amorphous InGaZnO4, O atom (bonded to 2 In, 1 Ga and 1 Zn; 3.11 Å from the defect) at an O vacancy holding one H (charge -1; as H on metal; the missing O was bonded to 1 In and 3 Ga; nearest metals Ga at 2.0 Å, Ga at 2.2 Å, Ga at 2.5 Å, In at 2.5 Å and In at 2.9 Å)
functional: HSE06 on r2SCAN geometries
remark: such values missed their lab check; a learned potential made the glass; metals trap two of the electrons, and in HSE06 such forms are almost never as stable as charge +1
¹⁷O NMR quadrupolar coupling parameter C_Q: 3.36 MHz